| Compound | Space group | Case | Functional | Density of states within about 0.4 eV of the Fermi level [states/eV per atom] |
|---|---|---|---|---|
| Ca6Zn5Sn | Immm | - | r²SCAN | 0.520 |
| Sc6C2PSe3 | P-1 | neutral scandium self-interstitial (Sc_i), calculated in a cell of 36 atoms | r2SCAN+D3(BJ)-ATM | 0.344 |